LiRhAl$_2$ in No. 225, cell and coordinates from the r²SCAN meta-GGA / DFT (PBEsol) / areal ballistic conductance for transport normal to the (001) plane 0.903 ×10¹⁵ S/m² / areal ballistic conductance for transport normal to the (110) plane 0.886 ×10¹⁵ S/m² / areal ballistic conductance for transport normal to the (111) plane 0.898 ×10¹⁵ S/m²
Gd-doped wurtzite AlN with Gd on 16.7% of cation sites, (0001) film, equibiaxial strain -2%, one SQS realization, cell contents Al$_{40}$Gd$_8$N$_{48}$ / r2SCAN+rVV10 (remark: this method missed its lab check) / k$_t$^2 4.1 %
adsorbed CCHCHCHO on W(110) / rev-vdW-DF2 / minimum adsorbate–surface C–W distance 2.04 Å / minimum adsorbate–surface O–W distance 2.11 Å / longest C–C bond in the adsorbed species 1.45 Å / longest C–H bond in the adsorbed species 1.10 Å / intramolecular C–O bond length of the adsorbed species 1.43 Å
amorphous Si3N4 with 4.3 NH2 and 4.3 NH per nm², bis(ethylbenzene)molybdenum adsorbed on a full inhibitor layer of acetylacetone (enol) (bound by Hacac + NH2* → C5H7O2* + NH3; 3.4 per nm²), less one molecule per cell,, 1.16 nm² cell, gas at 10 Pa / transition-state theory on r2SCAN+rVV10 (remark: not checked against measurements; crowded by its periodic images; one patch of a glass that a learned potential made; the slab has a lower form; with estimated vibrations) / base-10 logarithm of the equilibrium fractional coverage of the intact adsorbate at 250 °C, without reactions -6.3
diamond (carbon), substitutional Mn impurity / DFT (r2SCAN) / Q$_{Bader}$(Mn), q = +1 1.15 e / Q$_{Bader}$(Mn), q = 0 1.02 e / Q$_{Bader}$(Mn), q = -1 0.87 e
gas-phase reaction PdMe2(PMe3)2 → PdMe(PMe3)2 + Me / ωB97M-V//PBE0-D3(BJ) (remark: not checked against measurements) / bond dissociation enthalpy at 298 K 232.7 kJ mol⁻¹ / free energy change ΔG for the reaction at 298 K, 1 bar 177 kJ mol⁻¹ / free energy change ΔG for the reaction at 500 K, 1 bar 140 kJ mol⁻¹ / free energy change ΔG for the reaction at 700 K, 1 bar 104 kJ mol⁻¹
a-Al$_2$O$_3$ with 7.2 F/nm², reaction Al* + F* + CH3OH(g) → Al(OCH3)* + HF(g) at a top Al atom (originally bonded to 2 O and 2 F), surface area of 1.11 nm² per cell / RPBE//r2SCAN+rVV10 (remark: not checked against measurements; one patch of a glass that a learned potential made; the surface is metastable, as it has a lower form) / ligand-uptake reaction energy 0.70 eV
α-cristobalite SiO2(101) with 4.9 single silanols per nm², (dimethylamino)trimethylsilane adsorbed, 1.63 nm² cell / r2SCAN+rVV10 / adsorption-induced change in cell dipole moment, positive with the positive end outward 0.44 e Å / zero-point vibrational energy correction to E$_{ads}$ 0.03 eV / entropy of adsorption in the harmonic approximation at 250 °C and 1 bar -190 J/(mol K)
Mo (molybdenum) in No. 229, F-O pair (F off-centre on a vacant Mo site and interstitial O), supercell: 108 sites, separation: 2.87 Å, shared host neighbors: none, Mo neighbors: 5 for F, 4 for O / RPBE on rescaled r2SCAN geometries (remark: not checked against measurements; may include binding to the vacancy beside F; the interaction reaches far, so further shells and periodic images may matter) / E$_b$ (positive if bound) 1.281 eV
amorphous InGaZnO4 of low density (5.53 g/cm³), O atom (neighbours Zn at 1.95 Å (which has 4 O), Zn at 1.95 Å (4 O), Zn at 2.02 Å (4 O), Zn at 2.04 Å (4 O); 3.45 Å from the defect) at an O vacancy (charge 0; the missing O was bonded to 1 In, 1 Ga and 1 Zn; nearest metals Zn at 1.4 Å, Ga at 1.7 Å, In at 1.9 Å, Zn at 2.8 Å and Zn at 3.4 Å), 1 eV broadening, energy scale calibrated to ZnO's measured peak / r2SCAN with half a core hole (remark: such values missed their lab check; a learned potential made the glass) / oxygen K-edge XAS onset (0.25 Mb cross-section threshold) 532.03 eV / O K-edge XAS centroid (528–548 eV) 538.88 eV / energy position of peak 1 of 4 in the O K-edge X-ray absorption near-edge structure 534.3 eV / photon energy of O K-edge absorption peak 2 of 4 536.5 eV / O K-edge XAS peak energy E$_{peak}$ (3rd of 4) 539.0 eV / O K-edge XANES peak energy (peak 4 of 4) 544.1 eV
a-SiBCN (8 at.% H, Si$_{28}$B$_{24}$N$_{54}$C$_8$H$_{10}$ supercell), reaction Si-N + H2O → Si-OH + H-N of one molecule with one Si-N bond, at one 1.71 Å bond picked as typical, with the attacked Si bonded to 3 N and 1 C, and the leaving N to 1 H and 2 Si at angles of 114° and 128° to the bond, with the molecule beside it, before it reacts / r2SCAN+rVV10 (remark: the glass is a bond-switching model) / net charge on the attacked Si by Bader partitioning 3.03 e / Bader charge on the leaving N atom -2.00 e / net atomic charge of the molecule's O from Bader analysis -1.25 e / partial charge (Bader) on the transferred H 0.61 e
SiH$_4$* dissociation to SiH$_3$* + H* on Cl/Rh(111) with 7.0 Cl atoms/nm², in-plane cell area 1.01 nm² / harmonic transition-state theory on r2SCAN+rVV10//rev-vdW-DF2 (remark: the same calculation in rev-vdW-DF2 missed its lab check on clean surfaces' barriers; the slab's lower magnetic state isn't used) / log10(reaction probability per collision from the gas) at 300 °C, site blocking by the layer ignored 0.0
monoclinic hafnium(IV) oxide in No. 14, Se incorporated on the O sublattice, O sublattice position coordinated by 4 Hf atoms, mean separation 2.20 Å, total spin magnetization 0 μB (charge state +6), 1 μB (charge state +5), metastable state of the +6 defect / DD-r2SCAN (remark: it has rearranged away from the named sites; a lower electronic state was found; one charge is never the lowest (negative U); an unsure charge correction; one vibration describes it poorly; such values missed their lab check) / Huang–Rhys factor in charge state +6, starting from the geometry of charge state +5 75 / ħω_eff, charge state q = +6, along the +6/+5 configuration coordinate 23 meV / Huang–Rhys factor in charge state +5, starting from the geometry of charge state +6 160 / ħω_eff, charge state q = +5, along the +6/+5 configuration coordinate 19 meV
interstitial O$_2$ in a-Ga$_2$O$_3$ / HSE06 (relaxed in HSE06) (remark: a learned potential made the glass; not checked against measurements, and a related check on crystals missed) / standard deviation over sites beside voids of the effective correlation energy U 0.63 eV
TiN (titanium(III) nitride) in No. 225, B step (close-packed, with a triangular microfacet) on the N-ended (111) surface, vicinal (221), terrace width = 8.6 Å, step height = 1 layer, unreconstructed, minimum-energy edge termination (PBEsol, midpoint μ), CN_min = 3 (N), N deficit vs bulk + terraces = 0.67 atoms/period / LDA on rescaled PBEsol geometries (remark: such dipoles came out smaller than the few measured ones) / step-edge dipole p$_{step}$ per unit cell along the step (positive if the work function drops) 1.496 D
reaction Ru(PhEt)(chd)* → Ru(cyclo[CH2CHCHCHCHCH])(PhEt)* + H* on Ru(0001) precovered with 1.3 PhEt per nm², 1.59 nm² cell, PhEt: ethylbenzene, chd: 1,3-cyclohexadiene / optB88-vdW//rev-vdW-DF2 (remark: the same calculation in rev-vdW-DF2 missed its lab check on clean surfaces' barriers) / intrinsic activation energy of the surface step, from the adsorbed reactant 0.67 eV / transition-state energy relative to that on the clean surface, both referenced to the gas phase 0.10 eV
a-SiCN:H (21 at.% H, Si$_{46}$N$_{32}$C$_{26}$H$_{28}$), one H2O molecule, one amorphous cell, at its Si9C4N5 ring bottleneck, nearest atom 1.68 Å from the center in the gas-free matrix, minimum penetrant–matrix distance H–N 1.52 Å / rev-vdW-DF2 on r2SCAN+rVV10 geometries (remark: not checked against measurements; the glass is a bond-switching model; for the intact gas, which may also react with the glass) / permeation barrier (highest point on the lowest-barrier path through the glass, relative to the free gas) 0.79 eV / migration energy E$_m$ (deepest site to the peak of the lowest-barrier path across the glass) 1.50 eV
LuCuSn in No. 186, cell and coordinates from the r²SCAN meta-GGA / LAK + Boltzmann transport with a constant mean free path (remark: the same calculation in r2SCAN missed its lab check; the mean Hall coefficient's sign depends on the scattering that is assumed; so anisotropic that a polycrystal's value can lie far from the mean) / low-field Hall coefficient R$_0$ for H ∥ a at T = 295 K -17.6 ×10⁻¹⁰ m³/C / ordinary Hall resistivity per unit field ρ$_H$/B at 295 K for weak B along c (negative for electron-like conduction) -0.381 ×10⁻¹⁰ m³/C / orientationally averaged weak-field ordinary Hall coefficient at 295 K -11.8 ×10⁻¹⁰ m³/C
amorphous GaZnO_x (Ga/Zn = 1/5), H atom (neighbours Ga at 1.60 Å (which has 3 O), Zn at 2.14 Å (4 O), Zn at 2.25 Å (3 O); nearest O at 2.59 and 2.68 Å) at an O vacancy holding one H (charge 0; as H on metal; the missing O was bonded to 1 Ga and 3 Zn; nearest metals Ga at 1.7 Å, Zn at 2.2 Å, Zn at 2.3 Å, Zn at 2.7 Å and Zn at 3.3 Å) / HSE06 on r2SCAN geometries (remark: not checked against measurements; a learned potential made the glass; it may ionize in a larger cell; this form is never the stable one in HSE06) / ¹H isotropic hyperfine parameter a 6.9 MHz / A$_{min}$(¹H) (hyperfine principal value of smallest magnitude) 6.0 MHz / ¹H hyperfine interaction along the principal axis of second-strongest coupling 6.3 MHz / principal value of A(¹H) with the largest magnitude 8.6 MHz
wet-etch step in which aqueous HF$_2$⁻ cleaves SiCl(OH)$_2$-Cl at the Si-Cl bond, 3 extra explicit H2O, [etchant] = 1 M, associative pathway / DLPNO-CCSD(T)/CBS//B3LYP-D4 plus ωB97M-V/SMD solvation (remark: this method missed its lab check; the change with temperature is unreliable) / common logarithm of the transition-state theory (TST) rate per bond per second in 1 molar etchant at 80 °C 5.7
amorphous 1:3:6 indium-gallium-zinc oxide, O atom (neighbours Ga at 1.84 Å (which has 3 O), Ga at 1.93 Å (5 O), In at 2.14 Å (5 O); 5.65 Å from the defect) at an O vacancy holding one H (charge 0; as H on metal; the missing O was bonded to 1 Ga and 3 Zn; nearest metals Ga at 1.8 Å, Zn at 2.0 Å, Zn at 2.0 Å, Zn at 2.6 Å and In at 3.3 Å) / HSE06 on r2SCAN geometries (remark: not checked against measurements; a learned potential made the glass; this form is never the stable one in HSE06) / isotropic ¹⁷O hyperfine constant a$_{iso}$ -52.3 MHz / ¹⁷O hyperfine principal value (smallest in magnitude) -36.0 MHz / principal ¹⁷O HFCC (middle in magnitude) -36.8 MHz / ¹⁷O hyperfine coupling A$_{zz}$ (largest-magnitude principal value) -84.1 MHz
reaction CuH* + H* → Cu* + H$_2$* on Cu(111) / optB88-vdW//rev-vdW-DF2 (remark: this method puts whole depositions too far uphill) / reaction energy at infinite separation of the adsorbed species 0.01 eV
amorphous GaZnO_x (Ga/Zn = 2/1), Ga atom (neighbours O at 1.82, 1.84 and 1.93 Å; H at 1.60 Å; nearest metal Ga at 2.71 Å; 1.6 Å from the defect) at an O vacancy holding one H (charge 0; as H on metal; the missing O was bonded to 3 Ga; nearest metals Ga at 1.6 Å, Ga at 2.1 Å, Ga at 2.1 Å, Zn at 3.4 Å and Ga at 3.5 Å) / DFT (r2SCAN) (remark: a learned potential made the glass; this form is never the stable one in HSE06) / s-orbital spin population in the atom's PAW sphere 0.039 electrons / n$_p$↑ − n$_p$↓ within the atomic PAW sphere 0.043 electrons / net spin of d character in the atom's projector augmented-wave sphere 0.004 electrons
gaseous Cu(OMe), name: methoxocopper / ωB97X-D3(BJ) / q$_{Hirshfeld}$(Cu) 0.44 e / Hirshfeld charge of the OMe group -0.44 e
gas-phase dissociative ionization e⁻ + RhCp(CO)(NCMe) → Rh(CO)(NCMe)⁺ + Cp + 2 e⁻, NCMe: acetonitrile / B2GP-PLYP-D3(BJ)//ωB97X-D3(BJ) (remark: not checked against measurements; a ground state's spin is unsure) / thermochemical onset at 0 K 10.12 eV
gaseous NbI2⁻, quintet, anion of: niobium diiodide / r2SCAN-D4//ωB97X-D3(BJ) / triplet energy relative to the quintet (without ZPE) 0.62 eV
the reaction AlH2(CH3)* → AlH2* + CH3* on Al-terminated Al3Ti(110) / harmonic transition-state theory on rev-vdW-DF2 (remark: this method missed its lab check on barriers) / 200 °C forward rate constant, log10(k/s⁻¹) 7.1 / 300 °C forward rate constant, log10(k/s⁻¹) 8.1 / 400 °C forward rate constant, log10(k/s⁻¹) 8.8 / log10 of the backward rate constant in site⁻¹ s⁻¹ at 300 °C and unit coverages 11.7 / log10 of the reactive sticking coefficient at 300 °C 0.0
N(CH$_3$)$_2$ adlayer on the Si-terminated C54 TiSi$_2$(111) surface, in-plane cell area 1.36 nm² / RPBE//rev-vdW-DF2 (remark: not checked against measurements) / mean formation energy per adsorbate at 0.7 per nm², referenced to CH$_4$(g), NH$_3$(g) and H$_2$(g) 2.11 eV / mean formation energy per adsorbate at 2.2 per nm², referenced to CH$_4$(g), NH$_3$(g) and H$_2$(g) 2.12 eV / mean formation energy per adsorbate at 2.9 per nm², referenced to CH$_4$(g), NH$_3$(g) and H$_2$(g) 2.13 eV / mean formation energy per adsorbate at 3.7 per nm², referenced to CH$_4$(g), NH$_3$(g) and H$_2$(g) 2.21 eV / mean formation energy per adsorbate at 5.1 per nm², referenced to CH$_4$(g), NH$_3$(g) and H$_2$(g) 2.59 eV
O dangling bond (backed by one Hf) with F in place of the O near the interface of amorphous HfO2 on monolayer WSe2, in the amorphous HfO$_2$, 1.3 Å away from interface 1 / r2SCAN+rVV10 (remark: one site in one model; shallow levels aren't counted) / q (stable for all E$_F$ in the 1L-WSe$_2$ gap) 0.00 e
Sn_B next to an adsorbed H atom in freestanding single-layer h-BN / r2SCAN+rVV10 (remark: the conduction band edge is a weakly bound state; such values missed their lab check) / (0/-1) defect level below the bottom of the conduction band 0.89 eV
reaction Mo((CH3)3CN)2(N(CH3)2)2(NH)* + H* → Mo((CH3)3CN)2(N(CH3)2)(NH)* + HN(CH3)2* on Mo/N-terminated β-Mo2N(001) / r2SCAN+rVV10//rev-vdW-DF2 (remark: the same calculation in rev-vdW-DF2 missed its lab check) / activation energy relative to the separately adsorbed reactants 1.84 eV
aqueous [Zn(CH$_5$N)(H$_2$O)$_5$]²⁺ ion, octahedral, singlet, ligand bound by 1 amine N; ligand, in any protonation state: methylamine / ωB97M-V/SMD//B3LYP-D4 with no outer waters / E(HOMO) -10.765 eV / E$_{LUMO}$ (possibly a diffuse state) 0.383 eV / ΔG$_{solv}$ (implicit solvent) -872.7 kJ mol⁻¹ / dipole moment about the center of mass 4.84 D